Simulation summary

r2SCAN+rVV10 predicts that C5H7BClNO2 (Pc) has a hole mass (at 23° from [101]) of 3.6 m_e, a hole mass (at 9° from [10−1]) of 17 m_e and a hole mass (along b) of 45 m_e.
r2SCAN+U gives CsMn3O6 (C2/m) a hole mass (along a) of 2.6 m_e and a hole mass (along b) of 31 m_e.
r2SCAN gives dipotassium pentafluoroaluminate (K2AlF5) (P4/mmm) a hole mass (in the ab plane) of 5.5 m_e.
r2SCAN+rVV10 predicts that PbOsF7 (P-1) has a hole mass (at 16° from [01−1]) of 22 m_e, a hole mass (at 27° from a) of 34 m_e and a hole mass (at 20° from [111]) of 42 m_e.
r2SCAN predicts that AgIrF6 (C2/m) has a hole mass (at 15° from the normal to the ab plane) of 38 m_e and a hole mass (along b) of 40 m_e.
r2SCAN+rVV10 gives C4H5NO2S2 (P2_12_12_1) a hole mass (along c) of 1.1 m_e, a hole mass (along b) of 2.8 m_e and a hole mass (along a) of 2.9 m_e.
r2SCAN predicts that Cs2RbOsO4 (C2) has a hole mass (at 12° from a) of 12 m_e, a hole mass (along b) of 23 m_e and a hole mass (at 12° from the normal to the ab plane) of 36 m_e.
r2SCAN predicts that Ag2PbCuF8 (P-1) has a hole mass (at 2° from [10−1]) of 1.6 m_e, a hole mass (at 25° from [101]) of 5.6 m_e and a hole mass (at 3° from the normal to the ac plane) of 19 m_e.
r2SCAN+U+rVV10 gives titanium(III) oxybromide (TiOBr) (Pmmn) a hole mass (along a) of 1.8 m_e, a hole mass (along b) of 5.7 m_e and a hole mass (along c) of 11 m_e.
r2SCAN predicts that Cs3Er(AsO4)2 (P-3m1) has a hole mass (in the ab plane) of 8.3 m_e and a hole mass (along c) of 3.9 m_e.
r2SCAN+rVV10 predicts that Na2Cu(CO3)2·3H2O (P2_1/c) has a hole mass (along b) of 7.1 m_e.
r2SCAN+rVV10 predicts that Tl2Ca(CO3)2 (R-3m) has a hole mass (in the ab plane) of 2.3 m_e and a hole mass (along c) of 28 m_e.